Simulation summary

crystal, system, theory, remark, "In 3d5/2 core-level binding energy (CLBE, from the surface's pre-adsorption vacuum level, aligned to one measured peak) [eV]"
"hydroxylated bixbyite In2O3(111), with 3.4 bridging OH per nm²", "surface In atom (bonded to 5 O, and to O of the adsorbate; 1.4 Å below the adsorbate-free surface's top heavy atom; one of 2 alike) beside the adsorbed product of the step OH* + AcOH → OAc* + H2O, coverage 0.56 per nm²", r2SCAN ΔSCF on r2SCAN+rVV10 geometries, "its calibration, in a metal, may not carry over; the product may have lower forms", 448.36
bare InP(110), "surface In atom (bonded to 3 P, and to S of the adsorbate; 0.5 Å below the adsorbate-free surface's top heavy atom) beside intact adsorbed H2S, coverage 0.68 per nm²", HSE06 ΔSCF on r2SCAN+rVV10 geometries, "its lab check passed, but had no case like this; its calibration, in a metal, may not carry over", 449.28